First-principles data

reaction of aqueous HF plus H3O⁺ that breaks the Ti–N bond in a TiF3-NHTi(OH)3 cluster representing the oxidized surface of titanium nitride, reactants plus 3 explicit H2O, preformed etchant complex conc. 1 M, incoming group attaches to the metal first; PBE0-D3(BJ)/SMD//B3LYP-D4 (remark: this method missed its lab check; the metal has fewer neighbors than in many solids, so may react far more easily than its film; the metal may hold too few waters; ωB97M-V's barriers on metals are below measured ones; forms with a further bridge, which can be much lower, were left out); Gibbs energy of activation at 25 °C taken as the largest increase from the reactants or any preceding minimum 37.9 kJ mol⁻¹; log10 of the pseudo-first-order Eyring rate constant per bond in s⁻¹ at 25 °C and 1 mol/L preassociated etchant 6.2
SiHCl3* → SiHCl2* + Cl* on Si-terminated NbSi2(10-12) with 13.7 Si/nm² preadsorbed, 1.53 nm² of surface per periodic cell; RPBE//rev-vdW-DF2 (remark: not checked against measurements; the surface itself rearranges; the layer has a lower arrangement that the search missed); reaction energy for separately adsorbed reactants and products -1.20 eV
amorphous oxide of Ga and Zn in the atomic ratio 1:1, O atom (bonded to 2 Ga and 1 Zn; 3.17 Å from the defect) at an O vacancy holding one H (charge +1; as H on metal; the missing O was bonded to 2 Ga and 1 Zn; nearest metals Ga at 1.8 Å, Zn at 2.0 Å, Ga at 3.1 Å, Ga at 3.5 Å and Zn at 3.6 Å); LAK on r2SCAN geometries (remark: such values missed their lab check; a learned potential made the glass); ¹⁷O QCC (C_Q) 4.36 MHz
oxygen vacancy (V_O) in a-In2O3; HISS + transition-state theory with r2SCAN prefactors (remark: a learned potential made the glass; not checked against measurements; some of HISS's saddles weren't converged); sample-to-sample standard deviation of the diffusion activation energy, charge +2, 100–400 °C 0.21 eV
SiH3–H bond-breaking step SiH4* → SiH3* + H* on Si-terminated CoSi2(111) with 3.4 acac nm⁻² preadsorbed, 1.49 nm² cell, acac: acetylacetonate; harmonic transition-state theory on RPBE//rev-vdW-DF2 (remark: the surface itself rearranges; the layer rearranges into a lower form than its reference; the layer has a lower arrangement that the search missed; counts from the reactant's rearranged layer; the top may be too high, as its layer is in a higher form than the reactant's); log10(kf/s⁻¹) at 200 °C -10.0; log10(kf/s⁻¹) at 300 °C -6.6; log10(kf/s⁻¹) at 400 °C -4.1
Mo at the Σ5 (210)[001] symmetric tilt grain boundary of Cu (fcc), substitutional solute on the Cu site, 3.5 atoms nm⁻²; r2SCAN; nearest-neighbour Mo–Cu spacing (minimum) 2.62 angstrom; Q_Bader of solute Mo 0.64 e; increase in normal expansion over the pure, solute-free grain boundary 0.11 angstrom
CH3CH2I* → C2H5* + I* on Mo(110) precovered with 5.3 Br/nm², 1.12 nm² of surface per periodic cell; harmonic transition-state theory on RPBE//rev-vdW-DF2 (remark: the layer rearranges into a higher form than its reference, and a lower one may exist; any barrier to entering the layer is left out); log10 of the probability of reaction per impinging gas molecule at 300 °C, provided the layer does not block it -10.5
the gas-phase dissociative electron attachment e⁻ + Se(NH2)(NHtBu) → Se(NH2)⁻ + NHtBu; B2GP-PLYP-D3(BJ)//ωB97X-D3(BJ) (remark: not checked against measurements); thermodynamic threshold (T = 0 K) 0.86 eV
amorphous In-Ga-Zn oxide (In:Ga:Zn = 5:1:6), O atom (bonded to 3 In and 1 Zn; 3.22 Å from the defect) at interstitial H (charge +1; as a hydroxyl; nearest metals Zn at 2.4 Å, In at 2.5 Å, In at 2.6 Å, In at 2.7 Å and In at 3.0 Å); r2SCAN (remark: not checked against measurements; a learned potential made the glass; the structure isn't a minimum in HSE06; without the cell's charged background, about 0.2 eV higher per unit of positive charge; with the core hole its sign may differ); initial-state O 1s core-level binding energy shift relative to the O average in the defect-free film 0.15 eV; initial-state O 1s core-level shift (CLS) from the same atom's binding energy in the pristine structure 0.08 eV
hydroxylated (0001) slab of hexagonal La2O3 (OH coverage: 10.0 nm⁻²), surface O atom (bonded to O and 3 La; 2.7 Å below the adsorbate-free surface's top heavy atom) beside reacted ClF3 (split into ClF2 (on La) and F (on La)), areal coverage of 0.83 per square nanometer; r2SCAN ΔSCF on r2SCAN+rVV10 geometries (remark: its lab check passed, but had no case like this; one of several forms of this termination; the surface is metastable, as it has a lower form; other products may be lower; a little less sure, as it converged slowly); O 1s binding energy (referenced to the vacuum level of the adsorbate-free surface, calibrated to one measured line) 535.01 eV
SiGe:Mn (F-43m, [Mn] = 1.5×10²¹ cm⁻³, 6.25% of the Ge sublattice), ordered alloy supercell, periodic charge-neutral doping, pristine r2SCAN lattice constants, SOC not included; LAK on r2SCAN geometries (remark: not checked against measurements; its carriers are neither clearly free nor bound); spin-down (minority) shift on doping of the lowest branch of the split conduction band edge -0.155 eV; spectral weight, lowest split CBM level (minority spin) 66 %; doping-induced shift of the second-lowest level of the split conduction band edge (minority spin) 0.637 eV; minority-spin spectral weight of the second-lowest level of the split conduction band edge 18 %
Zn2SnO4 (P4122) with a 3.12% Ti fraction on the Zn sublattice (7.7×10²⁰ cm⁻³), dopants: neutral and periodic, site neighbors: 6 O, lattice: undoped r2SCAN, SOC: off; LAK on r2SCAN geometries (remark: not checked against measurements); Fermi level position above the CBM 0.935 eV